DFT results

Formula & Space group & Functional & Result \\
\hline
Fe$_3$O$_{24}$P$_6$Sb$_2$V & P1 & r2SCAN+U & hole mass (at 3° from [111]) 15 m_e \\
C$_7$H$_{12}$N$_{12}$O$_4$S & P-1 & r2SCAN+rVV10 & hole mass (at 31° from [1−11]) 6.0 m_e; hole mass (at 9° from [1−1−1]) 10 m_e; hole mass (at 26° from [11−1]) 32 m_e \\
C$_{26}$H$_{16}$N$_2$S$_2$ & P-1 & r2SCAN+rVV10 & hole mass (along [011]) 0.52 m_e; hole mass (at 13° from [01−1]) 28 m_e \\
Ni$_2$O$_8$P$_2$Sr & P-1 & r2SCAN+U & hole mass (at 27° from c) 13 m_e; hole mass (at 25° from a) 41 m_e \\
AcK$_2$N$_4$Re & I-4 & DFT (r2SCAN) & hole mass (in the ab plane) 2.4 m_e; hole mass (along c) 5.8 m_e \\
Cl$_6$GaKZr & P4$_2$nm & r2SCAN+rVV10 & hole mass (in the ab plane) 2.1 m_e; hole mass (along c) 42 m_e \\
FrTiCl3 & C2/m & r2SCAN+U+rVV10 & hole mass (along b) 14 m_e \\
GaInMoO$_6$ & P4$_2$nm & DFT (r2SCAN) & hole mass (in the ab plane) 1.8 m_e; hole mass (along c) 2.4 m_e \\
F$_5$HfKORb$_2$ & I4mm & DFT (r2SCAN) & hole mass (in the ab plane) 8.2 m_e; hole mass (along c) 12 m_e \\
apatite-type Ba$_5$FO$_{12}$V$_3$ & - & DFT (r2SCAN) & hole mass (along c) 10 m_e \\
CoF$_6$Ru & P1 & r2SCAN+U & hole mass (along [1−10]) 16 m_e \\
As$_2$BaLaS$_6$ & P2$_1$/c & r2SCAN+rVV10 & hole mass (at 35° from a) 0.90 m_e; hole mass (at 22° from [101]) 1.3 m_e; hole mass (along b) 1.7 m_e \\